Task: estimate the transition-state theory on rev-vdW-DF2//r²SCAN+rVV10 result for the reaction Si(SiH3)4(g) + H* → Si(SiH3)3* + SiH4(g) (exchange with a surface group; the two bonds swap partners) at a surface Si atom on H-covered Si(001)-2×1 (2.36 nm² cell) (remark: not checked against measurements).
Answer: log10 of the rate constant of crossing the barrier in s⁻¹ (from the adsorbed state, 400 °C) -6.3, log10 of the rate constant of crossing the barrier in s⁻¹ (from the adsorbed state, 600 °C) -2.1, log10 of the rate constant of crossing the barrier in s⁻¹ (from the adsorbed state, 800 °C) 0.6 and log10 of the rate constant of crossing the barrier in s⁻¹ (from the adsorbed state, 1000 °C) 2.4

Q: What does LC-ωPBE-D3(BJ)/SMD//B3LYP-D4 give for the wet-etch step in which H$_{3}$PO$_{4}$ in water breaks the Mo-O bond of the MoO$_{3}$ cluster model MoO$_{2}$(OH)-OMoO$_{2}$OH (3 additional explicit water molecules, 1 M etchant, pathway in which the metal first binds the incoming group) (remark: this method missed its lab check; the metal has fewer neighbors than in many solids, so may react far more easily than its film; the metal may hold too few waters; ωB97M-V's barriers on metals are below measured ones; forms with a further bridge, which can be much lower, were left out)?
A: The Gibbs energy barrier at 25 °C (largest rise from the reactants or any minimum reached first) is 34.7 kJ/mol and the log10 of the Eyring rate per bond in s⁻¹ (25 °C, 1 mol/L of etchant) is 6.7.

Task: estimate the rev-vdW-DF2//r²SCAN+rVV10 result for the etch step (*Ge)2(*GeF)GeF + Br2(g) → (*Ge)2GeBrF + *GeBrF (Br2 breaking the Ge-Ge dimer bond) on F-terminated Ge(100)-(2×1) (one F per dimer atom) (1.28 nm² slab model) (remark: r2SCAN+rVV10 missed its lab check on barriers; a lower path may exist; a state is metallic, and so sensitive to the k-mesh; its electronic state is in doubt).
Answer: activation barrier (from the adsorbed state) 0.39 eV, transition-state energy (relative to the separated reactants) 0.10 eV, reverse barrier 2.74 eV and overall barrier (largest rise from any state to a later one) 0.39 eV

Task: estimate the PBEsol ΔSCF on r²SCAN+rVV10 geometries result for a Cl atom (in Cl2P; bonded to P) of reacted PCl3 (split into Cl2P (on Hf and O) and Cl (on Hf)) on hydroxylated monoclinic HfO2(-111), with 2.3 terminal OH and 2.3 bridging OH per nm² (coverage 0.76 per nm²) (remark: its lab check passed, but had no case like this; other products may be lower).
Answer: core-level Cl 2p3/2 binding energy (from the vacuum level of the adsorbate-free surface, calibrated to one measured line) 204.31 eV